Computed values

Calculations on a Li substitutional on Mg in orthorhombic ordered Mg0.5Zn0.5O in Pmc2_1 with r2SCAN, against HSE06's band edges yield a min(ET − EV, EC − ET) for the deepest defect level of 1.21 eV, an acceptor CTL w.r.t. VBM of 1.21 eV, a classical capture barrier height in the configuration coordinate diagram of 1.00 eV and an acceptor PL peak energy of 1.82 eV.